AlInMgSe4 (I-4), Si dopant on an Al site, site fraction 1/8
functional: r²SCAN+D3(BJ)-ATM
calculated width of the largest electronic gap close to EF: 2.288 eV
calculated electronic gap between occupied and empty levels: 0.000 eV